Computed values

Calculations on the aqueous reaction of HF2⁻ and NH4⁺ with Si(NH2)2F-NHSiH3 (a model cluster for Si3N4) that breaks the Si–N bond (associative mechanism, 3 additional explicit waters, preformed etchant complex at 1 mol/L) with ωB97M-V/C-PCM//B3LYP-D4 (remark: this method missed its lab check; in ωB97M-V/SMD it lies below a neighboring minimum, so is no barrier from that side) yield a relative Gibbs energy of TS1 (Si-F formation, 25 °C, separated reactants taken as zero) of 37.6 kJ mol⁻¹.
With LC-ωPBE-D3(BJ)/SMD//B3LYP-D4, we obtain for the aqueous oxidation of the Si-Ge bond of SiH2(GeH3)-GeH3 (a cluster model of SiGe) by H2O2 (6 further explicit waters, etchant at 1 mol/L, multistep oxidation) (remark: this method missed its lab check; in ωB97M-V/SMD it lies below a neighboring minimum, so is no barrier from that side) a G_rel of the Si–O bond-forming, H-transfer transition state TS1 (25 °C, zero at separated reactants) of 94.3 kJ mol⁻¹.
Calculations on the oxidation of the Si–H bond in the SiGe cluster model SiH(GeH3)(OH)–H by H2O2 in aqueous solution (stepwise oxidative pathway, 1 M etchant, 3 added explicit waters) with ωB97M-V/SMD//B3LYP-D4 (remark: this method missed its lab check; in ωB97M-V/SMD it lies below a neighboring minimum, so is no barrier from that side) yield a G(TS1) − ΣG(isolated reactants) at 25 °C (Si–O bond formation and 2 H transfers) of 76.2 kJ mol⁻¹.
With DLPNO-CCSD(T)/CBS//B3LYP-D4 plus ωB97M-V/SMD solvation, we obtain for the Si–H bond-breaking reaction of SiH2(OH)-H with water in the aqueous phase (extra explicit H2O: 3, medium: pure water, mechanism: associative) (remark: this method missed its lab check; in ωB97M-V/SMD it lies below a neighboring minimum, so is no barrier from that side) a G(TS1) − ΣG(isolated reactants) at 25 °C (Si–O bond formation and 2 H transfers) of 107.9 kJ mol⁻¹.
Calculations on the cleavage of the Hf-O bond in HfF3-OSi(OH)3 (a model cluster for Hf silicate) by aqueous H3PO4 (explicit solvation by 3 further H2O, 1 mol dm⁻³ etchant, mechanism in which the metal first coordinates the new ligand) with r²SCAN-D4/SMD//B3LYP-D4 (remark: this method missed its lab check; includes the metal's uptake of water; the metal may hold too few waters; forms with a further bridge, which can be much lower, were left out) yield a relative Gibbs energy of TS1 (Hf-O formation, 25 °C, separated reactants taken as zero) of -51.0 kJ mol⁻¹ and a Gibbs energy change at 25 °C from the separated reactants to the first intermediate (bond uncleaved, metal bearing a new group other than water) of -63.4 kJ mol⁻¹.
With ωB97M-V/C-PCM//B3LYP-D4, we obtain for the aqueous cleavage of the Si-O bond of Si(OH)3-OSn(OH)3 (a cluster model of a silicate of Sn) by water (3 further explicit waters, in pure water, associative path) (remark: this method missed its lab check; in ωB97M-V/SMD it lies below a neighboring minimum, so is no barrier from that side; includes the metal's uptake of water; the metal may hold too few waters; forms with a further bridge, which can be much lower, were left out) a relative Gibbs energy of TS1 (Si-O formation, 25 °C, separated reactants taken as zero) of 12.8 kJ mol⁻¹.
With PBE0-D3(BJ)/SMD//B3LYP-D4, we obtain for Mo–O bond cleavage in MoO2(OH)-OMoO2OH (a cluster model of MoO3) by H3PO4 in aqueous solution (1 further explicit water, 1 mol/L etchant, metal-first pathway (the new group binds the metal first)) (remark: this method missed its lab check; includes the metal's uptake of water; the metal may hold too few waters; forms with a further bridge, which can be much lower, were left out) a relative Gibbs energy of TS1 (Mo-O formation, 25 °C, separated reactants taken as zero) of -1.9 kJ mol⁻¹, an intermediate free energy referenced to the free reactants (bond not yet broken, entering group other than water bonded to the metal, 25 °C) of -7.5 kJ mol⁻¹, a Gibbs free energy of TS2 (Mo–O bond cleavage with H transfer) relative to the separated reactants at 25 °C of 12.7 kJ mol⁻¹ and a relative Gibbs energy of the post-reaction complex (25 °C, separated reactants as zero) of 13.5 kJ mol⁻¹.
With ωB97M-V/C-PCM//B3LYP-D4, we obtain for the aqueous oxidation of the Si-Si bond of SiH(OSiH3)(SiH3)-SiH3 (a cluster model of silicon's native oxide) by H2O2 with HF (3 further explicit waters, etchant at 1 mol/L, its parts already together, multistep oxidation) (remark: this method missed its lab check; in ωB97M-V/SMD it lies below a neighboring minimum, so is no barrier from that side) a G(TS1) − ΣG(isolated reactants) at 25 °C (Si–O bond formation and 2 H transfers) of 81.7 kJ mol⁻¹.
With PBE0-D3(BJ)/SMD//B3LYP-D4, we obtain for aqueous Si–N hydrolysis assisted by H3PO4 at the SiH-NH corner site of a Si4(NH)6 cage cluster model of silicon nitride with the remaining corners capped by H (plus 3 explicit H2O, etchant conc. 1 M, proceeding associatively) (remark: this method missed its lab check; no saddle was found, so a constrained structure stands in for it) a relative Gibbs energy of TS1 (Si-O formation, 25 °C, separated reactants taken as zero) of 0.6 kJ mol⁻¹.
Calculations on H3O⁺-promoted acid hydrolysis of the Si-Br bond of the halogen-etched Si model cluster Si(SiH3)3-Br in water (1 extra explicit H2O, 1 M etchant, associative mechanism) with ωB97M-V/SMD//B3LYP-D4 (remark: this method missed its lab check; no saddle was found, so a constrained structure stands in for it; with so few waters the separated reactants lie too high, so the etchant seems too reactive) yield a relative Gibbs energy of TS1 (Si-O formation, 25 °C, separated reactants taken as zero) of 82.5 kJ mol⁻¹ and a free energy of the second transition state (Si–Br bond breaking) relative to the isolated reactants at 25 °C of 116.0 kJ mol⁻¹.
With PBE0-D3(BJ)/SMD//B3LYP-D4, we obtain for Ge-Si bond breaking by OH⁻(aq) in SiGe modeled as a GeH2(SiH3)-SiH3 cluster (6 additional explicit water molecules, 1 M etchant, direct pathway without adduct formation) (remark: this method missed its lab check; no saddle was found, so a constrained structure stands in for it) a relative Gibbs free energy of TS1 (Ge-O bond making, Ge-Si bond breaking, 25 °C, separated reactants = 0) of 121.4 kJ mol⁻¹.
Calculations on hydrolytic Ge–N bond scission by H2O in aqueous solution (oxidised germanium nitride surface modelled as a GeF3-NH2 cluster) (extra explicit H2O: 3, medium: pure water, mechanism: associative) with r²SCAN-D4/SMD//B3LYP-D4 (remark: this method missed its lab check; no saddle was found, so a constrained structure stands in for it) yield a relative Gibbs energy of TS1 (Ge-O formation, 25 °C, separated reactants taken as zero) of 25.3 kJ mol⁻¹.
With ωB97M-V/SMD//B3LYP-D4, we obtain for the aqueous cleavage of the Si-Ge bond of SiF3-Ge(SiH3)3 (a cluster model of SiGe) by HF2⁻ (3 further explicit waters, etchant at 1 mol/L, associative path) (remark: this method missed its lab check; the vibrations don't confirm a saddle) a relative Gibbs energy of TS1 (Si-F formation, 25 °C, separated reactants taken as zero) of 19.6 kJ mol⁻¹.
With ωB97M-V/C-PCM//B3LYP-D4, we obtain for Si-Si bond oxidation by H2O2 in water (silicon cluster model Si(OH)3-SiH(SiH3)2) (stepwise oxidative pathway, 1 M etchant, 3 added explicit waters) (remark: this method missed its lab check; in ωB97M-V/SMD it lies below a neighboring minimum, so is no barrier from that side) a G_rel of the Si–O bond-forming, H-transfer transition state TS1 (25 °C, zero at separated reactants) of 73.4 kJ mol⁻¹.
Calculations on W-O bond breaking by HF2⁻(aq) in WO3 modeled as a WO2(OH)-OWO2OH cluster (1 further explicit water, 1 mol/L etchant, metal-first pathway (the new group binds the metal first)) with ωB97M-V/C-PCM//B3LYP-D4 (remark: this method missed its lab check; the vibrations don't confirm a saddle; includes the metal's uptake of water; the metal may hold too few waters; with so few waters the separated reactants lie too high, so the etchant seems too reactive; forms with a further bridge, which can be much lower, were left out) yield a G_rel of the W–F bond-forming, H-transfer transition state TS1 (25 °C, zero at separated reactants) of -39.3 kJ mol⁻¹.
With ωB97M-V/C-PCM//B3LYP-D4, we obtain for the aqueous cleavage of the Si-N bond of SiF3-N(SiH3)2 (a cluster model of silicon nitride) by OH⁻ (6 further explicit waters, etchant at 1 mol/L, associative path) (remark: this method missed its lab check; no saddle was found, so a constrained structure stands in for it) a G(TS1) − ΣG(isolated reactants) at 25 °C (Si–O bond formation and 2 H transfers) of 33.6 kJ mol⁻¹.
Calculations on the aqueous oxidation of the Ge-Ge bond of Ge(OGeH3)2(GeH3)-GeH3 (a cluster model of germanium under its native oxide) by HO2⁻ (stepwise oxidative pathway, 1 M etchant, 3 added explicit waters) with PBE0-D3(BJ)/SMD//B3LYP-D4 (remark: this method missed its lab check; the vibrations don't confirm a saddle) yield a relative Gibbs energy of TS1 (Ge-O formation, 25 °C, separated reactants taken as zero) of 36.6 kJ mol⁻¹.